DFT results

Mg3MnS4 [P-43m] / r2SCAN+rVV10 / D_calc 2.39 g cm⁻³ / formation energy ΔE_cp relative to the most competing phases 56 meV atom⁻¹ / E_coh per atom 4.15 eV atom⁻¹